Simulation summary

monoclinic hafnium(IV) oxide [P2_1/c, monoclinic], Si_Hf-Ca_Hf complex / r²SCAN (remark: the host may rearrange around Ca_Hf–Si_Hf(0); the host may rearrange around Ca_Hf(0)) / binding energy (positive if they attract) (Ca_Hf(0) + Si_Hf(0) → Ca_Hf–Si_Hf(0)): 1.40 eV